Computed values

a 4-layer stack of GaSe in AbbA BccB CaaC BccB stacking, sites lettered from the bottom, anions in capitals | r2SCAN+rVV10 (remark: not checked against measurements) | E_VBM − E_vac (top-side vacuum, k at 0.07 of Γ→K): -5.489 eV | contribution of layer 1 from the bottom to the valence band maximum: 13 % | contribution of layer 2 from the bottom to the valence band maximum: 35 % | contribution of layer 3 from the bottom to the valence band maximum: 37 % | contribution of layer 4 from the bottom to the valence band maximum: 14 % | Γ-point CB edge position vs. top vacuum level: -3.781 eV
2D PbGeTe2 (SnS prototype), top Ge+Te, bottom Pb+Te, relaxed from a polar start | r2SCAN+rVV10 (remark: not checked against measurements; another form is lower than the polar one) | minus the ionisation energy measured to the vacuum above, at 0.80 of the way from Γ to X: -4.896 eV | conduction band minimum relative to the vacuum above (at 0.06 of the way from Y to S): -3.667 eV
a bilayer of GaSe-type Ga2SSe (S-Ga-Ga-Se from the bottom) on PtSe2 in AbC AbbA stacking, sites lettered from the bottom, anions in capitals, strained to a common lattice | optB86b-vdW (remark: not checked against measurements) | absolute VBM position (referenced to the vacuum above): -5.283 eV | vacuum-aligned CBM (top-side vacuum reference): -4.059 eV
a bilayer of PtSSe (Se-Pt-S from the bottom) on PtS2 in AbC BcA stacking, sites lettered from the bottom, anions in capitals, strained to a common lattice | rev-vdW-DF2 (remark: not checked against measurements) | absolute VBM position (referenced to the vacuum above): -6.444 eV | vacuum-aligned CBM (top-side vacuum reference): -5.435 eV
a bilayer of ZrSSe (Se-Zr-S from the bottom) on PtSe2 in AbC BcA stacking, sites lettered from the bottom, anions in capitals, strained to a common lattice | optB86b-vdW (remark: not checked against measurements) | absolute VBM position (referenced to the vacuum above): -5.743 eV | vacuum-aligned CBM (top-side vacuum reference): -5.308 eV
a bilayer of H-MoSeTe (Se-Mo-Te from the bottom) on H-MoSeTe (Te-Mo-Se from the bottom) in AbA CbC stacking, sites lettered from the bottom, anions in capitals | r2SCAN+rVV10 (remark: not checked against measurements) | valence-band maximum (VBM) at Γ vs. vacuum above the slab: -4.360 eV | contribution of layer 1 from the bottom to the valence band maximum: 50 % | contribution of layer 2 from the bottom to the valence band maximum: 50 % | E_C(K) − E_vac,top: -3.580 eV | layer-projected weight of the conduction band minimum (CBM) on layer 1 from the bottom: 50 % | layer-projected weight of the conduction band minimum (CBM) on layer 2 from the bottom: 50 %
an SnS-type monolayer of Ge2STe (Ge and S above, Ge and Te below), relaxed from a polar start | HSE06 on r2SCAN+rVV10 geometries (remark: not checked against measurements; another form is lower than the polar one) | minus the ionisation energy measured to the vacuum above, at 0.83 of the way from Γ to X: -4.612 eV | E_C(Y) − E_vac,top: -3.212 eV
MoSe2 multilayer of 5 layers in the AbA BcB CaC BcB AbA stacking order, sites lettered from the bottom, anions in capitals | r2SCAN+rVV10 (remark: not checked against measurements) | valence-band maximum (VBM) at Γ vs. vacuum above the slab: -5.158 eV | contribution of layer 1 from the bottom to the valence band maximum: 3 % | contribution of layer 2 from the bottom to the valence band maximum: 24 % | contribution of layer 3 from the bottom to the valence band maximum: 45 % | contribution of layer 4 from the bottom to the valence band maximum: 24 % | contribution of layer 5 from the bottom to the valence band maximum: 3 %
parallel bilayer of H-WTe2 on PtS2 in AbC BcB stacking, sites lettered from the bottom, anions in capitals, strained to a common lattice | optB86b-vdW (remark: not checked against measurements) | absolute VBM position (referenced to the vacuum above): -4.898 eV | vacuum-aligned CBM (top-side vacuum reference): -4.386 eV
HfSSe-on-HfS2 bilayer, AbC BcA stacked, with the HfSSe layer ordered S-Hf-Se upward, sites lettered from the bottom, anions in capitals, strained to a common lattice | r2SCAN+rVV10 (remark: not checked against measurements) | valence-band maximum (VBM) at Γ vs. vacuum above the slab: -6.068 eV | contribution of layer 1 from the bottom to the valence band maximum: 0.00 % | contribution of layer 2 from the bottom to the valence band maximum: 100 % | E_CBM(M) − E_vac (top side): -5.208 eV | layer-projected weight of the conduction band minimum (CBM) on layer 1 from the bottom: 63 % | layer-projected weight of the conduction band minimum (CBM) on layer 2 from the bottom: 37 %
a parallel bilayer of GaSe-type AlSe on HfSe2 in AbC AbbA stacking, sites lettered from the bottom, anions in capitals, strained to a common lattice | HSE06 on r2SCAN+rVV10 geometries (remark: not checked against measurements) | valence-band maximum (VBM) at Γ vs. vacuum above the slab: -6.043 eV | contribution of layer 1 from the bottom to the valence band maximum: 100 % | contribution of layer 2 from the bottom to the valence band maximum: 0.00 % | E_CBM(M) − E_vac (top side): -4.777 eV | layer-projected weight of the conduction band minimum (CBM) on layer 1 from the bottom: 100 % | layer-projected weight of the conduction band minimum (CBM) on layer 2 from the bottom: 0.00 %
vdW bilayer of In2S3 with α-In2Se3-type layers stacked AcBbA BcCaB and their four-coordinate sides in contact, at +4% biaxial strain, sites lettered from the bottom, anions in capitals | rev-vdW-DF2 with spin-orbit coupling (remark: not checked against measurements) | valence-band maximum (VBM) at K vs. vacuum above the slab: -7.156 eV | contribution of layer 1 from the bottom to the valence band maximum: 100 % | contribution of layer 2 from the bottom to the valence band maximum: 0.00 % | Γ-point CB edge position vs. top vacuum level: -6.519 eV | layer-projected weight of the conduction band minimum (CBM) on layer 1 from the bottom: 43 % | layer-projected weight of the conduction band minimum (CBM) on layer 2 from the bottom: 57 %
1L-ZrSe2 on polar 1L-CuBiP2Se6, √3×√3 on 1×1 cells, rotated by 30°, the polar layer strained to fit, the polar layer's dipole away from ZrSe2, which lies on its side without the Cu | r2SCAN+rVV10 (remark: not checked against measurements) | E_VBM referred to the vacuum level above, at Γ after zone folding into the supercell BZ: -6.016 eV | contribution of layer 1 from the bottom to the valence band maximum: 2 % | contribution of layer 2 from the bottom to the valence band maximum: 98 % | CBM energy w.r.t. the top-side vacuum level, at M of the supercell BZ: -5.164 eV | layer-projected weight of the conduction band minimum (CBM) on layer 1 from the bottom: 2 % | layer-projected weight of the conduction band minimum (CBM) on layer 2 from the bottom: 98 %
a bilayer of GaSe-type GaInTe2 (Te-Ga-In-Te from the bottom) in AbbA BaaB stacking, sites lettered from the bottom, anions in capitals | DFT-LDA (remark: not checked against measurements) | absolute VBM position (referenced to the vacuum above): -5.221 eV | vacuum-aligned CBM (top-side vacuum reference): -4.488 eV
bilayer of WSiGeN4 (N-Si-N-W-N-Ge-N from the bottom) on MoSi2N4 in AbBcBbA BcCaCcB stacking, sites lettered from the bottom, anions in capitals, strained to a common lattice | rev-vdW-DF2 (remark: not checked against measurements) | absolute VBM position (referenced to the vacuum above): -5.822 eV | vacuum-aligned CBM (top-side vacuum reference): -4.342 eV
an α-In2Se3-type monolayer of AlInS3 (S-Al-S-In-S from the bottom), relaxed from a polar start, fourfold metal below and sixfold above | DFT-LDA (remark: not checked against measurements; another form is lower than the polar one) | absolute VBM position (referenced to the vacuum above): -6.962 eV | vacuum-aligned CBM (top-side vacuum reference): -5.479 eV
bilayer of α-In2Se3-type Al2Se3 (fourfold side down) in AbBcA BaAcB stacking, sites lettered from the bottom, anions in capitals | r2SCAN+rVV10 (remark: not checked against measurements; rough, as the gap is nearly or fully closed) | VB maximum at 0.24 of the Γ-to-M segment (upper vacuum level set to zero): -6.855 eV | contribution of layer 1 from the bottom to the valence band maximum: 0.00 % | contribution of layer 2 from the bottom to the valence band maximum: 100 % | E_CBM(M) − E_vac (top side): -6.714 eV | layer-projected weight of the conduction band minimum (CBM) on layer 1 from the bottom: 99 % | layer-projected weight of the conduction band minimum (CBM) on layer 2 from the bottom: 1 %
antiparallel bilayer of GaSe-type AlS on GaS in AbbA CbbC stacking, sites lettered from the bottom, anions in capitals, strained to a common lattice | rev-vdW-DF2 with spin-orbit coupling (remark: not checked against measurements) | E_VBM − E_vac (top-side vacuum, k at 0.20 of Γ→K): -6.147 eV | contribution of layer 1 from the bottom to the valence band maximum: 57 % | contribution of layer 2 from the bottom to the valence band maximum: 43 % | E_CBM(M) − E_vac (top side): -4.333 eV | layer-projected weight of the conduction band minimum (CBM) on layer 1 from the bottom: 10 % | layer-projected weight of the conduction band minimum (CBM) on layer 2 from the bottom: 90 %
GaSe/In2Te3 heterobilayer with polar α-In2Se3-type In2Te3, 2×2 on √3×√3 cells, rotated by 30°, the polar layer strained to fit, the polar layer's dipole towards GaSe, which lies on its fourfold side | HSE06 on r2SCAN+rVV10 geometries (remark: not checked against measurements) | valence band maximum relative to the vacuum above (at 0.43 of the way from Γ to K in the supercell's folded zone): -4.941 eV | contribution of layer 1 from the bottom to the valence band maximum: 100 % | contribution of layer 2 from the bottom to the valence band maximum: 0.00 % | conduction band edge position at the folded-zone centre, referred to the vacuum above the upper surface: -3.711 eV | layer-projected weight of the conduction band minimum (CBM) on layer 1 from the bottom: 74 % | layer-projected weight of the conduction band minimum (CBM) on layer 2 from the bottom: 26 %
a bilayer of GaSe-type GaInS2 (S-Ga-In-S from the bottom) on SnSe2 in AbC BccB stacking, sites lettered from the bottom, anions in capitals, strained to a common lattice | r2SCAN+rVV10 (remark: not checked against measurements) | VB maximum at 0.24 of the Γ-to-M segment (upper vacuum level set to zero): -6.513 eV | contribution of layer 1 from the bottom to the valence band maximum: 100 % | contribution of layer 2 from the bottom to the valence band maximum: 0.00 % | E_CBM(M) − E_vac (top side): -5.496 eV | layer-projected weight of the conduction band minimum (CBM) on layer 1 from the bottom: 98 % | layer-projected weight of the conduction band minimum (CBM) on layer 2 from the bottom: 2 %
HfSe2/In2Te3 heterobilayer with polar α-In2Se3-type In2Te3, 2×2 on √3×√3 cells, rotated by 30°, the polar layer strained to fit, the polar layer's dipole away from HfSe2, which lies on its sixfold side | optB86b-vdW (remark: not checked against measurements) | absolute VBM position (referenced to the vacuum above): -5.633 eV | vacuum-aligned CBM (top-side vacuum reference): -5.161 eV
GaSe-type In2SeTe homobilayer with Se-terminated inner faces and Te-terminated outer faces in AbbA CbbC stacking, In pairs in the middle of each layer, sites lettered from the bottom, anions in capitals | optB86b-vdW (remark: not checked against measurements) | absolute VBM position (referenced to the vacuum above): -5.323 eV | vacuum-aligned CBM (top-side vacuum reference): -4.564 eV
AbbA BccB Ga2SSe homobilayer of GaSe-type layers, sequence Se-Ga-Ga-S / S-Ga-Ga-Se from the bottom up, sites lettered from the bottom, anions in capitals | rev-vdW-DF2 (remark: not checked against measurements) | absolute VBM position (referenced to the vacuum above): -5.777 eV | vacuum-aligned CBM (top-side vacuum reference): -4.113 eV
a CuInP2S6-type monolayer of CuAlP2S6, relaxed from a polar start, dipole pointing up | PBEsol with spin-orbit coupling (remark: not checked against measurements; another form is lower than the polar one) | valence-band maximum (VBM) at K vs. vacuum above the slab: -5.674 eV | Γ-point CB edge position vs. top vacuum level: -3.464 eV